Computed values

| crystal | space group | case | functional | remark | result |
|---|---|---|---|---|---|
| Sc4Pt | I4/m | - | DFT (r2SCAN) | - | electric field gradient V_zz at Sc 2.09 ×10²¹ V/m²; scandium electric field gradient (EFG) asymmetry parameter 0.22; unsigned quadrupole coupling constant (QCC) of Sc 11.1 MHz; highest ν_NQR(Sc) 2.37 MHz; electric field gradient V_zz at Pt 11.6 ×10²¹ V/m²; platinum electric field gradient (EFG) asymmetry parameter 0.00 |
| Bi2Te3 on MoSi2N4 | - | - | HSE06 with a spin-orbit shift | - | theoretical band gap of MoSi₂N₄ 2.396 eV; theoretical band gap of Bi₂Te₃ 0.439 eV |
| Cd(0001) deposited on HfSiO₄(101) | - | - | r2SCAN+rVV10 | this method failed a lab check: a work of adhesion's change between two substrates | equilibrium wetting angle θ_eq 57 deg |
| CaAu₂InAl | P4/nmm, no. 129 | - | DFT (r2SCAN) | - | elastic anisotropy (universal index) 0.67 |
| K₂IrTa₃O₁₂ | R3̄m, no. 166 | Mössbauer hyperfine parameters of 193Ir | DFT (r2SCAN) | - | Ir Mössbauer ΔE_Q -2.41 mm/s; electric field gradient V_zz at Ir -15.7 ×10²¹ V/m²; iridium electric field gradient (EFG) asymmetry parameter 0.00 |
| CaRhIn₄ | Pmma, no. 51 | - | r2SCAN+SOC | The undoped crystal's own electrons and holes change the coefficient by 10 μV/K or more up to 10²⁰ per cm³ at 300 K, up to 10²¹ at 600 K and up to 10²¹ at 900 K, and the second set's often at heavier doping and lower temperature too. Those values hang on the overlap, and on giving electrons and holes the same relaxation time. HSE06 gives these bands no gap | undoped Seebeck coefficient at 300 K 1 uV/K; undoped Seebeck coefficient at 600 K 3 uV/K; undoped Seebeck coefficient at 900 K 6 uV/K |
| L12 NdPt₃ | - | - | DFT (r2SCAN) | - | electric field gradient V_zz at Pt -12.6 ×10²¹ V/m²; platinum electric field gradient (EFG) asymmetry parameter 0.00 |
| NaCu₂(SeO₄)₂(OH)₂ | C2/m, no. 12 | - | DFT (r2SCAN) | - | first-neighbor distance r(H–O) 0.98 Å; first-neighbor distance r(Se–O) 1.61 Å; first-neighbor distance r(Cu–O) 1.86 Å; first-neighbor distance r(Na–O) 2.51 Å |
| FePd3Au | C2/c | - | r2SCAN+SOC | - | local orbital moment on Fe with [1 0 0.86] as the spin quantisation axis 0.063 Bohr magnetons; local orbital moment on Au with [1 0 0.86] as the spin quantisation axis 0.024 Bohr magnetons; Fe orbital magnetic moment (spin quantization axis along b) 0.055 Bohr magnetons |
| Na₂IrAgH₆ | P3̄m1, no. 164 | - | DFT (r2SCAN) | - | electric field gradient V_zz at Ir 12.1 ×10²¹ V/m²; iridium electric field gradient (EFG) asymmetry parameter 0.00 |
| SrMnN₂ | P2₁/c, no. 14 | - | DFT (r2SCAN) | - | asymptotic Curie temperature 68 K |
| CaMnSn | P4/nmm, no. 129 | - | DFT (r2SCAN) | - | asymptotic Curie temperature -1390 K |
| ZrVSn | I4/mmm, no. 139 | - | r2SCAN+SOC | - | magnetic anisotropy constant K 0.094 MJ/m³; magnetic anisotropy energy (MAE) 0.036 meV per magnetic atom |
| Ni5Pt3 | Cmmm | - | r2SCAN+SOC | - | magnetic anisotropy constant K 0.13 MJ/m³; magnetic anisotropy energy (MAE) 0.016 meV per magnetic atom |
| NbAs(001)/FeP₂(101) interface | - | - | r2SCAN+rVV10 | - | interface dipole potential -0.38 eV |
| AuGe₂SiP₄ | Fmm2, no. 42 | - | DFT (r2SCAN) | - | electric field gradient V_zz at Au -7.98 ×10²¹ V/m²; gold electric field gradient (EFG) asymmetry parameter 0.63; unsigned quadrupole coupling constant (QCC) of Au 106 MHz; highest ν_NQR(Au) 56.1 MHz |